Within r2SCAN meta-GGA, the zirconium tantalum ruthenium boride Zr₂TaRu₅B₂ (space group P4/mbm, No. 127) is found to have a 450 nm reflectance of 56 %, a 550 nm reflectance of 55 %, a 633 nm reflectance of 54 % and a 650 nm reflectance of 54 %.

Within r2SCAN meta-GGA, ordered Mg₀.₆Zn₀.₄ (space group Immm, No. 71) is found to have a 450 nm reflectance of 84 %, a 550 nm reflectance of 83 %, a 633 nm reflectance of 81 % and a 650 nm reflectance of 80 %.

Within r2SCAN meta-GGA, intermetallic BaCaZn₂In₂ (space group P3̄m1, No. 164) is found to have a 450 nm reflectance of 50 %, a 550 nm reflectance of 59 %, a 633 nm reflectance of 58 % and a 650 nm reflectance of 57 %.

Within r2SCAN meta-GGA, intermetallic Ca₂Au₂Zn (space group Immm, No. 71) is found to have a 450 nm reflectance of 61 %, a 550 nm reflectance of 72 %, a 633 nm reflectance of 77 % and a 650 nm reflectance of 76 %.

Within r2SCAN meta-GGA, La2Ru2Cu (space group Immm) is found to have a 450 nm reflectance of 56 %, a 550 nm reflectance of 54 %, a 633 nm reflectance of 54 % and a 650 nm reflectance of 55 %.

Within r2SCAN meta-GGA, the strontium copper gold antimonide Sr₂Cu₃AuSb₄ (space group P4̄m2, No. 115) is found to have a 450 nm reflectance of 51 %, a 550 nm reflectance of 44 %, a 633 nm reflectance of 37 % and a 650 nm reflectance of 36 %.

Within r2SCAN meta-GGA, the lithium palladium hydride Li₂PdH₂ (space group I4/mmm, No. 139) is found to have a 450 nm reflectance of 44 %, a 550 nm reflectance of 56 %, a 633 nm reflectance of 60 % and a 650 nm reflectance of 60 %.

Within r2SCAN meta-GGA, intermetallic ZrCrAl₅ (space group P4/mmm, No. 123) is found to have a 450 nm reflectance of 48 %, a 550 nm reflectance of 47 %, a 633 nm reflectance of 48 % and a 650 nm reflectance of 48 %.